First-principles data

(-111) facet of HfF4, reaction Hf* + 4 F* + 4 H2(g) → Hf vacancy + HfH4(g) + 4 HF(g) at a top Hf atom (originally bonded to 6 F), 1.78 nm² slab cell | RPBE//r2SCAN+rVV10 (remark: r2SCAN+rVV10 missed its lab check on which materials etch) | overall reaction energy per removed atom: 10.10 eV
amorphous ZrF4, reaction Zr* + 4 F* + SiH4(g) → Zr vacancy + ZrHF3(g) + SiH3F(g) at a top Zr atom (originally bonded to 6 F), 1.39 nm² cell | rev-vdW-DF2//r2SCAN+rVV10 (remark: r2SCAN+rVV10 missed its lab check on which materials etch; one site of one small amorphous model) | overall reaction energy per removed atom: 3.49 eV
(111) facet of SrF2, reaction Sr* + 2 F* + 2 NH3(g) → Sr vacancy + SrF2(NH3)2(g) at a top Sr atom (originally bonded to 7 F), 1.29 nm² slab cell | HSE06-D3(BJ)//r2SCAN+rVV10 (remark: not checked against measurements) | overall reaction energy per removed atom: 5.01 eV
solid iron (Im-3m), etch reaction Fe(s) + 2 HCl(g) + NH3(g) → FeCl2(NH3)(g) + H2(g) | r2SCAN+rVV10 | overall reaction energy per removed atom: -0.72 eV
LaCl3 (bulk) (P63/m), etch reaction LaCl3(s) + Htfac(g) → LaCl2(tfac)(g) + HCl(g) (tfac = trifluoroacetylacetonate) | r2SCAN+rVV10 | overall reaction energy per removed atom: 2.95 eV
MnCl2(10-14), reaction Mn* + 2 Cl* + CH3OH(g) → Mn vacancy + MnCl(OCH3)(g) + HCl(g) at a top Mn atom (originally bonded to 5 Cl), 1.58 nm² cell | r2SCAN+rVV10 (remark: this method missed its lab check on which materials etch) | overall reaction energy per removed atom: 3.65 eV
fivefold-coordinated site on GaF3(01-12), reaction Ga* + 3 F* + 2 Zn(C2H5)2(g) → Ga vacancy + GaF(C2H5)2(g) + 2 ZnF(C2H5)(g) at a top Ga atom (originally bonded to 5 F), 2.01 nm² slab cell | RPBE//r2SCAN+rVV10 (remark: r2SCAN+rVV10 missed its lab check on which materials etch) | overall reaction energy per removed atom: 1.41 eV
SnF4(001), reaction Sn* + 4 F* + PEt3(g) → Sn vacancy + SnF4(PEt3)(g) at a top Sn atom (originally bonded to 6 F), 1.65 nm² cell | HSE06-D3(BJ)//r2SCAN+rVV10 (remark: not checked against measurements) | overall reaction energy per removed atom: 2.41 eV
bulk PdCl2 (Pnnm), etch reaction PdCl2(s) + 2 C2H6(g) → Pd(C2H5)2(g) + 2 HCl(g) | rev-vdW-DF2//r2SCAN+rVV10 (remark: only r2SCAN+rVV10 has a lab check's verdict) | overall reaction energy per removed atom: 3.88 eV
bulk MgF2 (P42/mnm), etch reaction MgF2(s) + CF3COOH(g) → MgF(CF3COO)(g) + HF(g) | rev-vdW-DF2//r2SCAN+rVV10 (remark: only r2SCAN+rVV10 has a lab check's verdict) | overall reaction energy per removed atom: 3.44 eV
FeCl2 (bulk) (C2/m), etch reaction FeCl2(s) + Hhfac(g) → FeCl(hfac)(g) + HCl(g) | RPBE//r2SCAN+rVV10 (remark: only r2SCAN+rVV10 has a lab check's verdict) | overall reaction energy per removed atom: 0.50 eV
CuO (bulk) (P21/c), etch reaction CuO(s) + 2 HCl(g) + 2 NH3(g) → CuCl2(NH3)2(g) + H2O(g) | HSE06-D3(BJ)//r2SCAN+rVV10 (remark: only r2SCAN+rVV10 has a lab check's verdict; r2SCAN+rVV10 distorts this crystal's cell) | overall reaction energy per removed atom: -1.82 eV
(111) surface of β-PbF2, reaction Pb* + 2 F* + NH3(g) → Pb vacancy + PbF2(NH3)(g) at a top Pb atom (originally bonded to 7 F), 1.35 nm² slab cell | HSE06-D3(BJ)//r2SCAN+rVV10 (remark: not checked against measurements; the vacancy's form may be peculiar to r2SCAN+rVV10) | overall reaction energy per removed atom: 2.29 eV
InF3 (bulk) (R-3c), etch reaction InF3(s) + CF3COOH(g) → InF2(CF3COO)(g) + HF(g) | r2SCAN+rVV10 | overall reaction energy per removed atom: 3.12 eV
(110) facet of CuCl, reaction Cu* + Cl* + 2 NMe3(g) → Cu vacancy + CuCl(NMe3)2(g) at a top Cu atom (originally bonded to 3 Cl), 1.60 nm² slab cell | HSE06-D3(BJ)//r2SCAN+rVV10 (remark: not checked against measurements; the whole slab distorted, so it may not be the real surface) | overall reaction energy per removed atom: 0.76 eV
CaF2 (bulk) (Fm-3m), etch reaction CaF2(s) + CO(g) → CaF2(CO)(g) | RPBE//r2SCAN+rVV10 (remark: only r2SCAN+rVV10 has a lab check's verdict) | overall reaction energy per removed atom: 2.95 eV